Simulation summary

aqueous cleavage of the Ge-O bond of GeH(GeH3)2-OH (a cluster model of germanium) by HF2⁻, with 3 extra explicit water molecules and 1 M etchant, via an associative route by ωB97M-V/SMD//B3LYP-D4 (remark: this method missed its lab check) -> relative Gibbs energy of the pre-reactive complex (25 °C, separated reactants as zero) 19.9 kJ/mol, ΔG(separated reactants → TS1) for Ge-F formation with 2 H transfers at 25 °C 45.0 kJ/mol, Gibbs free energy at 25 °C of adduct intermediate Int1 referenced to the infinitely separated reactants 36.5 kJ/mol, Gibbs energy ΔG at 25 °C of transition state 2 (2 hydrogen transfers) referenced to infinitely separated reactants 49.3 kJ/mol, G(INT2, adduct) − G(separated reactants) at 25 °C 21.6 kJ/mol, Gibbs free energy of the product complex relative to the separated reactants at 25 °C 7.5 kJ/mol
one Ti atom on free-standing graphene with a divacancy, where it lands by r2SCAN+rVV10 -> QTAIM charge of Ti 1.76 e, m_Hirshfeld(Ti) 0.00 μ_B, total spin moment M_tot 0 μ_B, nearest-neighbour Ti–C distance 2.06 Å
chlorine-terminated Si(111) surface, reaction SiH4(g) + Cl* → H* + SiH3Cl(g) (exchange with a surface group; the two bonds swap partners) at a surface Si atom, surface supercell of 1.15 nm² by HSE06-D3(BJ)//r2SCAN+rVV10 with a ωB97M-V cluster correction (remark: not checked against measurements) -> energy of adsorption before reaction, with negative values for bound states -0.16 eV, E_rxn (separated products vs. separated reactants) -0.01 eV, energy of reaction from isolated reactants to adsorbed products, before any product desorbs -0.29 eV, energy needed to release the adsorbed product into the gas phase 0.28 eV
β-Si3N4(0001) with 6.0 NH2 and 6.0 NH per nm², reaction N-H* + WF6 → N-WF5* + HF (first ligand exchange), 1.50 nm² cell by ωB97M-V//r2SCAN+rVV10 (remark: r2SCAN+rVV10 missed its lab check on barriers; other bonds change too) -> activation energy with respect to the adsorbed reactant 1.08 eV, transition state energy with respect to the isolated reactants 0.08 eV, barrier for the back reaction of the adsorbed products 0.73 eV, ΔE‡_overall, largest rise from any state to a subsequent one, desorption step included 1.08 eV
SiF₂I* → SiFI* + F* on the Si-terminated TaSi₂(101̄2) surface by rev-vdW-DF2 (remark: this method missed its lab check) -> activation barrier relative to the adsorbed reactant 0.57 eV
the gas-phase reaction SiH3Br → SiH2 + HBr by transition-state theory on PBE0-D3(BJ)//ωB97M-V with Lindemann falloff (remark: the same calculation in ωB97M-V missed its lab check on main-group rates; the saddle lies below the separated products) -> log10 k(T, p) in s⁻¹ for T = 300 °C, p = 100 Pa, bath gas N₂ -15.5
Al substituting for one Si atom at a depth of 6.1 Å in Si-terminated CoSi₂(111) by rev-vdW-DF2 (remark: this method missed its lab check on pure metals; the thin clean slab is slightly more stable with its upper planes slid) -> substitutional formation energy E_form (Al supplied by solid aluminum, Si removed to solid silicon) 0.09 eV
gaseous Hf(NMe2)3(OiPr), name: tris(dimethylamido)(isopropoxo)hafnium by binary-encounter-Bethe (BEB) theory on Hartree-Fock orbitals with an ωB97M-V threshold (remark: not checked against measurements; Hartree-Fock's electronic state may differ from DFT's) -> maximum total electron-impact ionization cross section 36.6 Å², electron ionization (EI) cross-section peak energy 78 eV
the gas-phase reaction Ti(iBu)(OMe)3 → TiH(OMe)3 + Me2C=CH2 by ωB97M(2)//PBE0-D3(BJ) (remark: not checked against measurements) -> ΔH_rxn at 298 K 106.4 kJ/mol
GaAs (space group F-43m) doped with Mg to 1.4×10²¹ cm⁻³ (6.25% substitution of Ga), periodic dopants in charge state q = 0, undoped lattice parameters from r2SCAN, w/o SOC by r2SCAN meta-GGA (remark: the same calculation in HSE06 missed its lab check) -> calculated bandgap shift of the undoped host with the same number of holes and a uniform compensating background 0.012 eV, optical gap widening in a charged cell of the undoped host with as many holes and a uniform negative background 0.650 eV, optical effective mass of the undoped host with the same number of holes in a jellium background 0.439 mₑ, unscreened plasma energy of the undoped host at the same hole concentration with a jellium background 2.08 eV
a-MoO₃ with 4.1 OH/nm² (Mo native oxide model), butylphosphonic acid adsorbed, supercell area of 1.46 nm² by transition-state theory on r2SCAN+rVV10 (remark: not checked against measurements; one patch of a glass that a learned potential made) -> k_B T² d ln k_des/dT for molecular desorption at 250 °C 1.74 eV, log10(ν_des / s⁻¹) for desorption of the intact molecule at 250 °C 20.1, log10(k_des/s⁻¹) for molecular desorption at 150 °C -0.6, log10(k_des/s⁻¹) for molecular desorption at 250 °C 3.4, log10(k_des/s⁻¹) for molecular desorption at 350 °C 6.0, log10(k_des/s⁻¹) for molecular desorption at 450 °C 8.0
bare Cu(100), ordered monolayer of the carboxylic acid C11H5F17O2 (R-COOH → RCOO* + ½ H2, R = 1H,1H,2H,2H-perfluorodecyl), 3.16 molecules per nm², 1 per cell by rev-vdW-DF2 (remark: this kind of calculation missed its lab check; such tilts were far too large) -> tail tilt angle θ from the surface normal 31 degrees